DFT results

When a neutral N vacancy in Al38VN39 (P31m) (N-rich) is calculated with r2SCAN meta-GGA, the defect formation energy is 4.71 eV.

When the (10-10) facet of Ca6IrGa2 (P-62m) is calculated with r2SCAN meta-GGA, the surface energy is 0.65 J/m².

When YMnB2 (Pnma) (elements: metals) is calculated with r2SCAN meta-GGA, the energy of the cheapest swap of two unlike atoms is 3.29 eV.

When YBi2ScO8 (C2/c) is calculated with r2SCAN meta-GGA, the density is 7.24 g/cm³, the energy above competing phases is 11 meV/atom and the cohesive energy is 5.13 eV/atom.

When MgZnAs4 (F222) is calculated with r2SCAN meta-GGA, the theoretical least direct gap is 1.45 eV.

When ThRu2Si2 (I4/mmm) is calculated with r2SCAN meta-GGA, the root-mean-square Fermi velocity is 5.52 10⁵ m/s, the plasma frequency along a is 3.59 eV, the plasma frequency along b is 3.59 eV and the plasma frequency along c is 5.93 eV.

We ran HSE06 hybrid DFT on Rb3Al11O18 (C2/m) and found that its theoretical band gap is 4.90 eV.

When BiTi2O4 (Cc) is calculated with r2SCAN meta-GGA, the volume is 15.5 Å³ per atom.

When Sr3BiAs3 (P213) is calculated with r²SCAN+rVV10, the volume is 29.8 Å³ per atom.

When the (20-21) surface of Zr3SiC2 (P63/mmc) is calculated with r2SCAN meta-GGA, the surface energy is 2.00 J/m².

When the (130) facet of SrPdIn2 (Cmcm) is calculated with r2SCAN meta-GGA, the work function is 3.53 eV.

When Rb7LiHf22Te48 (P1) is calculated with r²SCAN+rVV10, the net moment is 0.00 μB per atom.